* Ta₅CN₄ (P6̄m2), boron at the nitrogen position (B_N) (site 2 of 2), site fraction 1/16: r²SCAN+SOC DOS near EF (about ±0.4 eV) 0.386 states/eV per atom
* SnZrNb₂S₈ (P2/m): GFN1-xTB (tight binding) (remark: doubtful: it relaxed to a cell whose proportions differ from the given one's by over 8%) DOS near EF (about ±0.4 eV) 0.796 states/eV per atom
* Y₆As₅Bi (C2/m), (010) slab, film thickness 18.6 Å: GGA-PBEsol theoretical energy gap 0.00 eV
* Sc₄IrNi₂ (R3̄m): HSE DOS near EF (about ±0.4 eV) 0.425 states/eV per atom
* LaVO4 (I41/a): HSE length of lattice vector a 5.185 Å, lattice parameter c 11.95 Å, volumetric mass density 5.250 g/cc, average nearest-neighbour interatomic distance 1.840 Å, smallest interatomic separation 1.706 Å
* Sn7Si5 (Pm), neutral Sn vacancy (site 7 of 7), 24-atom cell, Si-rich: r²SCAN+rVV10 (remark: doubtful: it includes the strain energy of another functional's geometry) formation energy E_f 3.12 eV
* Au₄Ag (I4/m), zinc at the silver position (Zn_Ag), x_Zn = 25%: HSE DOS near EF (about ±0.4 eV) 0.244 states/eV per atom
* ScGeBiTe₄ (R3m): EV93 (remark: doubtful) electron effective mass m* 0.53 m_0
* ScRuIn (P6̄2m): HSE (remark: doubtful: it includes the strain energy of another functional's geometry) ΔEf -0.45 eV per atom
* ZrTa₄ (I4/m), scandium at the tantalum position (Sc_Ta), site fraction 1/20: PET-MAD-S 1.6 (machine-learned potential) substitution energy E_sub 0.30 eV
* Y₃CuZn₂ (P4/mmm), (110) slab, film thickness 9.8 Å: HSE12 DOS near EF (about ±0.2 eV) 0.506 states/eV per atom
* NbAu2Ag (Cm), neutral Nb vacancy, 36-atom cell: r²SCAN DOS near EF (about ±0.4 eV) 0.520 states/eV per atom